First-principles data

- α-cristobalite SiO2(101) with 4.9 single silanols per nm², C atom (in C7H9O2Si; bonded to 3 H and O) of the adsorbed product of the step O-SiPh(OMe)2* + H2O → O-SiPh(OH)(OMe)* + MeOH (earlier: SiPh(OMe)3 binds at O-H and loses OMe as MeOH), coverage 0.61 per nm²: PBEsol ΔSCF on r2SCAN+rVV10 geometries (remark: not checked against measurements; the product may have lower forms) core-level C 1s binding-energy shift (relative to C bonded to 3 H and O in gaseous SiPh(OMe)3) -0.23 eV